{"formula": "thortveitite-type indium pyrosilicate", "xc": "PBE+D3(BJ)", "theoretical band gap [eV]": 2.6}
{"formula": "PtSSe", "case": "sheet", "xc": "DFT (PBE)", "ionization energy [eV]": 5.8}
{"formula": "AgScO₂", "sg": "#160", "xc": "MACE-MPA-0 (machine-learned potential)", "energy of formation [eV/atom]": -2.3}
{"formula": "LaZrNO₂", "sg": "#24", "case": "using the LaTiNO₂ cell parameters", "xc": "r2SCAN meta-GGA", "hole mass (harmonic mean over directions) [m_e]": 1.148}